bare Ir(111) surface, surface Ir atom (bonded to 9 Ir, and to Cl of the adsorbate; level with the adsorbate-free surface's top heavy atom; one of 6 alike) beside reacted SnCl4 (split into Cl3Sn (on Ir) and Cl (on Ir)), coverage 0.98 per nm²
functional: PBEsol ΔSCF on r2SCAN+rVV10 geometries
remark: its lab check passed, but had no case like this; other products may be lower
Ir 4f7/2 binding energy (referenced to the Fermi level, calibrated to one measured line): 60.49 eV
Ir 4f7/2 chemical shift referenced to the substrate's own Ir 4f7/2 line: -0.32 eV